Calculated properties

[transition-state theory on r²SCAN+rVV10] hydroxylated m-ZrO2(-111) with 4.5 bridging OH/nm², MoCl5 adsorbed on a full inhibitor layer of butylphosphonic acid (bound by BuPO3H2 + OH* → PC4H10O3* + H2O; 4.5 per nm²), A = 1.33 nm² per cell (remark: not checked against measurements; the reference layer relaxed to a lower form; with estimated vibrations): log10 of the prefactor of molecular desorption in s⁻¹ (400 °C) = 16.5
[transition-state theory on r²SCAN+rVV10] bare Pt(111), H2 adsorbed, 1.07 nm² cell (remark: its electronic state is in doubt): log10 of the prefactor of molecular desorption in s⁻¹ (250 °C) = 11.1, log10 of the rate constant of molecular desorption in s⁻¹ (150 °C) = 11.1, log10 of the rate constant of molecular desorption in s⁻¹ (250 °C) = 11.1, log10 of the rate constant of molecular desorption in s⁻¹ (350 °C) = 11.1, log10 of the rate constant of molecular desorption in s⁻¹ (450 °C) = 11.0
[transition-state theory on r²SCAN+rVV10] amorphous Al2O3 with 7.2 OH per 100 Å² of surface, H2 adsorbed on a full inhibitor layer of pivalic acid (bound by tBuCOOH + OH* → C5H9O2* + H2O; 3.6 per nm²), A = 1.11 nm² per cell (remark: this method missed its lab check on layers' densities and losses; one patch of a glass that a learned potential made; the slab has a lower form): log10 of the prefactor of molecular desorption in s⁻¹ (250 °C) = 11.9, log10 of the rate constant of molecular desorption in s⁻¹ (150 °C) = 12.6, log10 of the rate constant of molecular desorption in s⁻¹ (250 °C) = 12.5, log10 of the rate constant of molecular desorption in s⁻¹ (350 °C) = 12.4, log10 of the rate constant of molecular desorption in s⁻¹ (450 °C) = 12.3
[transition-state theory on r²SCAN+rVV10] amorphous TiO2 with 4.1 OH per 100 Å² of surface, H2 adsorbed on a full inhibitor layer of ethanol (bound by EtOH + OH* → C2H5O* + H2O; 4.1 per nm²), A = 1.46 nm² per cell (remark: this method missed its lab check on layers' densities and losses; one patch of a glass that a learned potential made): log10 of the prefactor of molecular desorption in s⁻¹ (250 °C) = 12.7, log10 of the rate constant of molecular desorption in s⁻¹ (150 °C) = 12.7, log10 of the rate constant of molecular desorption in s⁻¹ (250 °C) = 12.7, log10 of the rate constant of molecular desorption in s⁻¹ (350 °C) = 12.7, log10 of the rate constant of molecular desorption in s⁻¹ (450 °C) = 12.7